Computed values

PBEsol gives tetragonal InZn₃Rh₄V₄ (space group I4mm, no. 107) a DOS near EF (about ±0.4 eV) of 0.830 states/eV per atom and a maximum phonon frequency at Γ (simulation cell) of 318.4 cm-1.
HSE06 predicts that LuSc2S3 (space group P-3m1) has a bulk elastic modulus of 107 GPa.
SCAN predicts that tetragonal CuMgCa (space group I4mm, no. 107) has a calculated electronic band gap of 0.00 eV.
r2SCAN predicts that monoclinic Al₂In₂SbAs₃ (space group Cm, no. 8) has an a of 14.01 Å, a lattice parameter b of 4.254 Å, a c-axis length of 7.367 Å, a ρ_calc of 4.837 g/cm3, a mean nearest-neighbor separation of 2.529 Å and a conventional unit-cell parameter β of 99.76 deg.